Compound & Symmetry & Method & Result \\
\hline
CoSn$_4$ & P3$_1$21, no. 152 & r²SCAN & real part of the dielectric constant at a wavelength of 633 nm 5.4; ε$_2$ at 633 nm 45 \\
FePd8In2 & Immm & r²SCAN & 3d-projected local density of states at the Fermi level per eV per iron atom 0.97; 4d-projected local density of states at the Fermi level per eV per palladium atom 0.43; 5s-projected local density of states at the Fermi level per eV per indium atom 0.092; 5p-projected local density of states at the Fermi level per eV per indium atom 0.36 \\